Simulation summary

## [SiF6]2- in aqueous media, octahedral structure, 2S + 1 = 1
ωB97M-V/SMD//B3LYP-D4 with no outer waters results
silicon–fluorine Wiberg bond order (WBO): 0.49

## [SiO2F2]2- in aqueous media, tetrahedrally coordinated, S = 0 state
ωB97M-V/SMD//B3LYP-D4 with no outer waters results
silicon–fluorine Wiberg bond order (WBO): 0.52
Wiberg index of the silicon–oxo bond: 1.04